Simulation summary

r²SCAN+rVV10 with HSE06 band edges run on ZrS₃ monolayer on a HfTe₂ electrode (remark: this method failed a lab check: a barrier's change between two contacts, against spectra) finished: electron barrier = 0.286 eV, hole barrier = 1.738 eV
r²SCAN with HSE06 band edges run on film of TiN on InAlP₂(001) (remark: this method failed a lab check: a barrier's change between two contacts on one III–V crystal; this method failed a lab check: a barrier's change between two nitrides or other such compounds on Si or Ge) finished: electron barrier = 1.37 eV, hole barrier = 0.87 eV
r²SCAN with HSE06 band edges run on film of TiRh₃ on AlGaN₂(0001) (remark: this method failed its lab check) finished: electron barrier = 2.31 eV, hole barrier = 1.87 eV
r²SCAN with HSE06 band edges run on Sc5Si3 on 4H-SiC(0001) (remark: this method failed its lab check) finished: electron barrier = 1.28 eV, hole barrier = 1.85 eV